First-principles data

DFT-r2SCAN predicts that CsPbO(CO₃) [P1, no. 1] has a density of 5.60 g/cm³ and a cohesive energy of 4.71 eV/atom.

DD-RSH-CAM with spin-orbit coupling gives Fr3AlCl6 [P21/m] a theoretical excess of the least direct gap over the band gap by DD-RSH-CAM of 0.02 eV.

DFT-r2SCAN predicts that BaCaTiO4 [Cmcm] has a volume of 16.1 Å³/atom.

DFT-r2SCAN predicts that NdMg₂Cd [Fm3̄m, no. 225] (remark: 4f moments left out) has a net moment of 0.00 μB/atom.

r²SCAN+rVV10 gives titanium oxydifluoride [P3₁21, no. 152] a volume of 13.7 Å³/atom.

DFT-r2SCAN gives GdRh₂Si₂ [I4/mmm, no. 139] a largest atomic moment of 7.14 μB, a magnetisation of 0.00 T, a size of the spin polarisation at Fermi level of 0.0 % and a lead of parallel spins over the best other order of -34 meV per magnetic atom.

DFT-r2SCAN gives La₂Ni₂O₅ [C2/c, no. 15] a volume of 12.6 Å³/atom.

DFT-r2SCAN gives ordered CsI₀.₈Br₀.₂ [R3̄m, no. 166] an electronic permittivity by r2SCAN of 3.14.

r²SCAN+rVV10 predicts that TlSbO₃ [Fd3̄m, no. 227] has an energy of formation of -1.38 eV/atom.

DFT-r2SCAN gives Ca2Os2O7 [Fd-3m] an energy of formation of -1.96 eV/atom.

HSEsol predicts that TlAlSiTe4 [I222] has a volume of 33.0 Å³/atom.

r²SCAN+U gives VClF₂ [Cc, no. 9] a volume of 15.4 Å³/atom.